First-principles data

Within DD-PBE0 on HSE06 geometries, the point defect Fe_Ti in rutile TiO2 (P42/mnm) (charge +2, spin 2, about Cs symmetry, nucleus: Ti with 6 O at 1.86 to 2.08 Å, 2.98 Å from the atom with the most spin) (remark: hardly checked against measurements for such a metal) is found to have a ⁴⁷Ti isotropic hyperfine coupling constant of -2.11 MHz and an axial component of the ⁴⁷Ti hyperfine tensor, (A∥ − a_iso)/2 of -0.47 MHz.
The point defect Cu_Ti in antiferrodistortive TiSrO3 (charge -1, spin 1, about C1 symmetry, nucleus: Ti with 6 O at 1.91 to 2.01 Å, 3.9 Å from the atom with the most spin, mean of 3 alike) was studied in HSE06 (remark: hardly checked against measurements for such a metal; some of the distortion may be the host's own), where its ⁴⁷Ti isotropic hyperfine coupling constant equals -4.33 MHz and its axial component of the ⁴⁷Ti hyperfine tensor, (A∥ − a_iso)/2 equals -0.91 MHz.